{"formula": "gas-phase dissociative ionization e⁻ + InF3(SMe2) → InF3 + Me2S⁺ + 2 e⁻", "xc": "CCSD(T)//ωB97X-D3(BJ)", "remark": "not checked against measurements", "thermochemical threshold E_th(0 K) [eV]": 9.94}
{"formula": "F-doped silicon oxide (SiOF) with 7 at.% F (amorphous Si36F8O68 model)", "case": "reaction Si-O + HBr → Si-Br + H-O of one molecule with one Si-O bond, at one 1.59 Å bond picked as typical, with the attacked Si bonded to 1 F and 3 O, and the leaving O to 2 Si at an angle of 153° to the bond", "xc": "PBE0-D3(BJ) on r2SCAN+rVV10 geometries", "remark": "the glass is a bond-switching model", "theoretical Γ-point band gap of the cell before the molecule is introduced [eV]": 8.41, "theoretical Γ-point electronic gap of the cell in the initial state (molecule in place, not yet reacted) [eV]": 7.07}
{"formula": "Mg3CdTe4", "sg": "P-43m", "case": "Hf on Mg's site, an ordered alloy", "xc": "G0W0@r2SCAN + r2SCAN+rVV10 relaxation energies", "remark": "spin-orbit coupling matters here, and is left out; less sure for a partly filled d or f shell; the host's gap may be too narrow; not converged with the cell's size; not checked against measurements", "(2+/1+) charge transition level above the VBM [eV]": 1.90, "(1+/0) charge transition level above the VBM [eV]": 2.49, "(0/1-) charge transition level above the VBM [eV]": 3.02}
{"formula": "2H-MoS2 (P63/mmc) with Cl on 6.25% of the S sites (2.3×10²¹ cm⁻³)", "case": "bulk layered crystal, periodic array of neutral dopants, at the undoped r2SCAN+rVV10 lattice, site symmetry 3m, no spin-orbit coupling", "xc": "HSE06 on r2SCAN+rVV10 geometries", "remark": "not checked against measurements; another form is close in energy, and other methods may prefer it; the conduction band edge is ill-defined", "doping-induced shift of the lowest sublevel of the split conduction band edge (majority spin) [eV]": -0.974, "lowest majority-spin CBM sublevel spectral weight [%]": 12, "dopant-induced energy shift of the second-lowest level arising from conduction-band-edge splitting in the majority-spin channel [eV]": -0.218, "percentage spectral weight of the second-lowest split CBM level, majority-spin channel [%]": 37, "majority-spin shift of the third-lowest conduction-band-edge sublevel upon doping [eV]": -0.176, "spectral weight of the third-lowest CBM-derived level (majority spin) [%]": 18}
{"formula": "amorphous InGaZnO_x (In/Ga/Zn molar ratio 3/1/1)", "case": "O atom (bonded to 3 In and 1 Zn; 2.51 Å from the defect) at an O vacancy holding one H (charge -1; as H on metal; the missing O was bonded to 3 In and 1 Zn; nearest metals In at 2.0 Å, Zn at 2.2 Å, In at 2.3 Å, In at 2.3 Å and Ga at 3.0 Å)", "xc": "HSE06 on r2SCAN geometries", "remark": "such values missed their lab check; a learned potential made the glass; it may ionize in a larger cell; metals trap two of the electrons, and in HSE06 such forms are almost never as stable as charge +1; includes a lasting rearrangement of the glass", "¹⁷O quadrupole coupling constant (C_Q) [MHz]": -2.91}
{"formula": "monoclinic ZrO2", "sg": "P21/c", "case": "Nb on Zr's site, charge -1, spin 1, about C1 symmetry, nucleus: Zr with 7 O at 2.07 to 2.26 Å, 3.43 Å from the atom with the most spin", "xc": "DD-PBE0 on HSE06 geometries", "net spin within the atom's Voronoi cell [electrons]": 0.010}
{"formula": "rhombohedral perovskite lanthanum aluminium oxide", "case": "palladium at an interstitial site", "xc": "r2SCAN with HSE06 band edges", "remark": "a lower state may be missing", "ZPL (h⁺ capture at q = +1) [eV]": 2.81, "Franck-Condon shift d_FC for capture of a hole by a center of charge +1 [eV]": 1.09, "mean energy of the phonons coupled to hole capture by a centre of charge +1 [meV]": 67, "Huang–Rhys factor (lower bound) for hole capture in the +1 charge state": 16.1, "classical barrier for nonradiative hole capture in charge state +1 [eV]": 0.68, "emission bandwidth at 300 K for hole capture by a center of charge +1 [eV]": 0.69}
{"formula": "the reaction SiHI3* → SiI3* + H* on Mo/Si-terminated tetragonal MoSi2(110)", "xc": "harmonic transition-state theory on r2SCAN+rVV10//rev-vdW-DF2", "remark": "the same calculation in rev-vdW-DF2 missed its lab check on barriers; it probably has a faster way to split", "log₁₀ of the forward rate constant k_f (s⁻¹) at 200 °C": 6.8, "log₁₀ of the forward rate constant k_f (s⁻¹) at 300 °C": 8.0, "log₁₀ of the forward rate constant k_f (s⁻¹) at 400 °C": 8.8, "log10 of the reverse rate constant in s⁻¹ at 300 °C, per site at unit coverages": 6.2, "log10 of the reactive uptake coefficient per gas-surface collision at T = 300 °C": 0.0}